Q: What does r2SCAN give for ZrY8N11 [P4/mmm]?
A: The magnetization M is 0.00 μB per atom.

Task: estimate the r2SCAN+rVV10 result for In2O3 [Pbcn].
Answer: magnetization M 0.00 μB per atom

Task: estimate the r2SCAN+rVV10 result for indium orthovanadate [Pnma].
Answer: magnetization M 0.00 μB per atom

Task: estimate the HSE06 result for NiCuF6 [P-1].
Answer: magnetization M 0.12 μB per atom

Q: What does HSE06 give for Zn2La2SbAsO2 [P2/m]?
A: The magnetization M is 0.00 μB per atom.

Task: estimate the r2SCAN+D4 result for AlCuP2Se6 [R3].
Answer: magnetization M 0.00 μB per atom

Q: What does r2SCANh give for Sn15Zn16TeO48 [R3]?
A: The magnetization M is 0.00 μB per atom.

Task: estimate the r2SCAN result for RbCu2TaS4 [C2/m].
Answer: magnetization M 0.00 μB per atom